Computed values

Compound & Case & Method & Remark & Result \\
\hline
amorphous In-Ga-Zn-O (In:Ga:Zn = 4:2:3) & Zn atom (bonded to 5 O; 3.83 Å from the defect) at interstitial H (charge -1; as H on metal; nearest metals Zn at 1.6 Å, In at 1.9 Å, In at 2.4 Å, In at 3.1 Å and In at 3.2 Å) & LAK on r²SCAN geometries & such values missed their lab check; a learned potential made the glass; usually not the lowest form at this charge; includes a lasting rearrangement of the glass & C_Q(⁶⁷Zn) 14.1 MHz \\
amorphous In-Ga-Zn-O (In:Ga:Zn = 5:1:6) & Zn atom (bonded to 4 O at 1.89 to 1.99 Å) (the lower in coupling of 2 such), non-defective cell, melt-quench realization 3 & HSE06 on r²SCAN geometries & such values missed their lab check; a learned potential made the glass & C_Q(⁶⁷Zn) -19.2 MHz \\
amorphous In-Ga-Zn oxide (In:Ga:Zn = 3:1:2) & Zn atom (bonded to 5 O; 3.65 Å from the defect) at an O vacancy (charge +2; the missing O was bonded to 1 In and 2 Zn; nearest metals Zn at 2.2 Å, In at 2.6 Å, Zn at 2.9 Å, Zn at 3.2 Å and In at 3.2 Å) & LAK on r²SCAN geometries & such values missed their lab check; a learned potential made the glass; the sign means little, as η is near 1 & C_Q(⁶⁷Zn) -30.7 MHz \\
amorphous In-Zn-O with In:Zn = 1:1 & Zn atom (bonded to 4 O; 4.00 Å from the defect) at an O vacancy holding one H (charge -1; as H on metal; the missing O was bonded to 4 In; nearest metals In at 1.9 Å, In at 2.1 Å, In at 2.3 Å, In at 2.6 Å and Zn at 3.1 Å) & HSE06 on r²SCAN geometries & such values missed their lab check; a learned potential made the glass; it may ionize in a larger cell; metals trap two of the electrons, and in HSE06 such forms are almost never as stable as charge +1 & C_Q(⁶⁷Zn) 25.7 MHz \\
amorphous In-Ga-Zn oxide (In:Ga:Zn = 2:2:1) & Zn atom (bonded to 4 O; 2.75 Å from the defect) at interstitial H (charge -1; as H on metal; nearest metals Ga at 1.7 Å, Zn at 1.8 Å, Zn at 2.7 Å, Ga at 3.0 Å and Ga at 3.1 Å) & DFT (r2SCAN) & such values missed their lab check; a learned potential made the glass; usually not the lowest form at this charge; the sign means little, as η is near 1 & C_Q(⁶⁷Zn) -15.9 MHz; EFG tensor asymmetry 0.94 \\
a-InGaZnO$_4$ (cooling rate 270 K/ps) & Zn atom (bonded to 4 O; 3.20 Å from the defect) at an O vacancy holding one H (charge +1; as H on metal; the missing O was bonded to 1 In and 2 Ga; nearest metals Ga at 1.8 Å, Ga at 2.0 Å, In at 2.5 Å, In at 3.2 Å and Zn at 3.2 Å) & DFT (r2SCAN) & such values missed their lab check; a learned potential made the glass; includes a lasting rearrangement of the glass & C_Q(⁶⁷Zn) -23.8 MHz; EFG tensor asymmetry 0.60 \\
amorphous Ga-Zn oxide (Ga:Zn = 2:1) & Zn atom (bonded to 4 O at 1.90 to 2.03 Å), defect-free, quenched sample 1 & HSE06 on r²SCAN geometries & such values missed their lab check; a learned potential made the glass & C_Q(⁶⁷Zn) 32.0 MHz \\
amorphous In-Ga-Zn-O (In:Ga:Zn = 1:1:4) & Zn atom (bonded to 4 O; 3.45 Å from the defect) at an O vacancy holding one H (charge -1; as H on metal; the missing O was bonded to 1 Ga and 3 Zn; nearest metals Ga at 1.7 Å, Zn at 2.0 Å, Zn at 2.5 Å, Zn at 2.6 Å and Zn at 3.3 Å) & LAK on r²SCAN geometries & such values missed their lab check; a learned potential made the glass; it may ionize in a larger cell; metals trap two of the electrons, and in HSE06 such forms are almost never as stable as charge +1; includes a lasting rearrangement of the glass & C_Q(⁶⁷Zn) 19.0 MHz \\
amorphous In-Ga-Zn oxide (In:Ga:Zn = 2:1:1) & Zn atom (bonded to 3 O; to 4 O without the defect; 3.50 Å from the defect) at an O vacancy holding one H (charge -1; as H on metal; the missing O was bonded to 2 In and 1 Ga; nearest metals Ga at 1.5 Å, In at 1.7 Å, In at 2.3 Å, Ga at 3.8 Å and In at 3.9 Å) & DFT (r2SCAN) & such values missed their lab check; a learned potential made the glass; metals trap two of the electrons, and in HSE06 such forms are almost never as stable as charge +1 & C_Q(⁶⁷Zn) 48.2 MHz; EFG tensor asymmetry 0.74 \\
amorphous In-Ga-Zn oxide (In:Ga:Zn = 1:1:2) & Zn atom (bonded to 4 O; 2.34 Å from the defect) at interstitial H (charge -1; as H on metal; nearest metals Zn at 1.7 Å, In at 2.1 Å, Zn at 2.3 Å, Ga at 2.6 Å and In at 3.2 Å) & DFT (r2SCAN) & such values missed their lab check; a learned potential made the glass; usually not the lowest form at this charge; the sign means little, as η is near 1 & C_Q(⁶⁷Zn) 21.4 MHz; EFG tensor asymmetry 0.95 \\
amorphous In-Ga-Zn oxide (In:Ga:Zn = 2:1:2) & Zn atom (bonded to 5 O; to 4 O without the defect; 3.00 Å from the defect) at interstitial H (charge -1; as a hydroxyl; nearest metals Zn at 2.6 Å, In at 2.7 Å, In at 2.7 Å, In at 2.8 Å and Zn at 3.0 Å) & DFT (r2SCAN) & such values missed their lab check; a learned potential made the glass; metals trap two of the electrons, and in HSE06 such forms are almost never as stable as charge +1; includes a lasting rearrangement of the glass & C_Q(⁶⁷Zn) 28.5 MHz; EFG tensor asymmetry 0.47 \\
amorphous Ga-Zn-O with Ga:Zn = 1:2 & Zn atom (bonded to 4 O; 3.42 Å from the defect) at an O vacancy holding one H (charge +1; as H on metal; the missing O was bonded to 1 Ga and 3 Zn; nearest metals Ga at 1.8 Å, Zn at 1.9 Å, Zn at 2.4 Å, Zn at 3.0 Å and Zn at 3.2 Å) & LAK on r²SCAN geometries & such values missed their lab check; a learned potential made the glass & C_Q(⁶⁷Zn) 41.7 MHz \\
amorphous In-Ga-Zn-O (In:Ga:Zn = 5:1:3) & Zn atom (with a share of the trapped electrons; neighbours O at 1.98, 2.06, 2.09 and 2.22 Å; nearest metal In at 2.55 Å; 2.3 Å from the defect) at an O vacancy holding one H (charge -1; as H on metal; the missing O was bonded to 2 In, 1 Ga and 1 Zn; nearest metals Ga at 2.0 Å, In at 2.2 Å, In at 2.2 Å, Zn at 2.3 Å and In at 3.4 Å) & DFT (r2SCAN) & such values missed their lab check; a learned potential made the glass; it may ionize in a larger cell; metals trap two of the electrons, and in HSE06 such forms are almost never as stable as charge +1 & C_Q(⁶⁷Zn) -8.4 MHz; EFG tensor asymmetry 0.36 \\
amorphous In-Ga-Zn-O (In:Ga:Zn = 1:3:6) & Zn atom (bonded to 4 O; to 5 O without the defect; 3.19 Å from the defect) at interstitial H (charge -1; as H on metal; nearest metals Ga at 1.6 Å, Zn at 2.0 Å, Zn at 2.1 Å, Zn at 3.2 Å and Zn at 3.3 Å) & DFT (r2SCAN) & such values missed their lab check; a learned potential made the glass; usually not the lowest form at this charge & C_Q(⁶⁷Zn) -18.5 MHz; EFG tensor asymmetry 0.43 \\
amorphous In-Zn-O with In:Zn = 1:3 & Zn atom (bonded to 3 O and 1 H; to 4 O without the defect; 1.73 Å from the defect) at an O vacancy holding one H (charge -1; as H on metal; the missing O was bonded to 3 In and 1 Zn; nearest metals In at 1.7 Å, Zn at 2.0 Å, Zn at 2.2 Å, Zn at 2.7 Å and Zn at 3.0 Å) & HSE06 on r²SCAN geometries & such values missed their lab check; a learned potential made the glass; it may ionize in a larger cell; metals trap two of the electrons, and in HSE06 such forms are almost never as stable as charge +1 & C_Q(⁶⁷Zn) 15.5 MHz \\
amorphous In-Ga-Zn oxide (In:Ga:Zn = 3:1:1) & Zn atom (bonded to 4 O and 1 H; to 4 O without the defect; 1.85 Å from the defect) at interstitial H (charge -1; as H on metal; nearest metals In at 1.8 Å, Zn at 1.9 Å, Ga at 2.7 Å, In at 2.9 Å and In at 3.3 Å) & DFT (r2SCAN) & such values missed their lab check; a learned potential made the glass; usually not the lowest form at this charge; the sign means little, as η is near 1 & C_Q(⁶⁷Zn) 10.5 MHz; EFG tensor asymmetry 0.95 \\
amorphous In-Ga-Zn-O (In:Ga:Zn = 4:1:1) & Zn atom (with a share of the trapped electrons; neighbours O at 1.88 and 1.94 Å; nearest metal In at 2.60 Å; 4.47 Å from the defect) at interstitial H (charge -1; as a hydroxyl; nearest metals Zn at 2.5 Å, In at 2.8 Å, In at 2.8 Å, Ga at 3.0 Å and Ga at 3.1 Å) & LAK on r²SCAN geometries & such values missed their lab check; a learned potential made the glass; it may ionize in a larger cell; metals trap two of the electrons, and in HSE06 such forms are almost never as stable as charge +1 & C_Q(⁶⁷Zn) 48.4 MHz; EFG tensor asymmetry 0.38 \\
amorphous In-Zn-O with In:Zn = 2:1 & Zn atom (bonded to 4 O; 3.46 Å from the defect) at an O vacancy holding two H (charge 0; as two H on metals; the missing O was bonded to 2 In and 2 Zn; nearest metals In at 2.1 Å, Zn at 2.2 Å, Zn at 2.3 Å, In at 2.3 Å and Zn at 3.3 Å) & LAK on r²SCAN geometries & such values missed their lab check; a learned potential made the glass & C_Q(⁶⁷Zn) 39.1 MHz \\